a mean-field microkinetic model on optB88-vdW//rev-vdW-DF2 (worse than guessing on published processes) gives thermal atomic layer deposition of Mo on Mo(111) from MoO₂Cl₂ and B₂H₆, with MoO₂Cl₂ dosed first (doses: 10 Pa for 2 s then 100 Pa for 10 s, with 5 s purges) (remark: this model missed its lab check; a real surface may go on oxidising; saturation is unsure, as dense layers rebuild the surface; no growth of Mo, with solid B6O favoured; that may be false, as this functional puts deposition too far uphill) a net Mo growth per cycle (200 °C) of 0.00 atoms/nm².
a mean-field microkinetic model on r2SCAN+rVV10//rev-vdW-DF2 (worse than guessing on published processes) predicts that the MoBr₄ → Si₂Cl₆ → H₂ thermal ALD cycle for MoSi₂ on Si-terminated hex-MoSi₂(101̄1) (doses: 10 Pa for 2 s then 100 Pa for 10 s then 100 Pa for 10 s, with 5 s purges) (remark: this model missed its lab check; growth from the precursor alone may be false; some by-products' volatility is assumed; saturation is unsure, as dense layers rebuild the surface; no growth of MoSi2, with solid MoBr2 favoured; that may be false, as this functional puts deposition too far uphill) has a net Mo growth per cycle (100 °C) of 0.00 atoms/nm², a net Si growth per cycle (100 °C) of 0.00 atoms/nm², a net Mo growth per cycle (200 °C) of 0.00 atoms/nm² and a net Si growth per cycle (200 °C) of 0.00 atoms/nm².
a mean-field microkinetic model on optB88-vdW//rev-vdW-DF2 (worse than guessing on published processes) gives MoI₄/SiH₃N(CH₃)₂ thermal ALD of Mo₅Si₃ (MoI₄ dosed first) on Si-terminated Mo₅Si₃(110) (doses: 10 Pa for 2 s then 100 Pa for 10 s, with 5 s purges) (remark: this model missed its lab check; growth from the precursor alone may be false; some by-products' volatility is assumed; unlimited, CVD-like growth from an endless supply of gas, off the film's composition, with solid C favoured; not yet steady) a net Mo growth per cycle (400 °C) of 0.24 atoms/nm² and a net Si growth per cycle (400 °C) of 0.49 atoms/nm².